crystal & case & functional & remark & thermodynamically stable charge state at EF = E_VBM of orthorhombic Hf0.5Zr0.5O2 [e] & favored charge state at EF = EC of orthorhombic Hf0.5Zr0.5O2 [e] \\
\hline
O vacancy with added Cl near the interface of orthorhombic Hf0.5Zr0.5O2(100) on amorphous SiO2 & d = 0.3 Å from interface 1, in the o-Hf0.5Zr0.5O2 region & hybrid DFT (HSE06) & one site in one model; shallow levels aren't counted; includes a wider rearrangement of the stack & 3 & -1 \\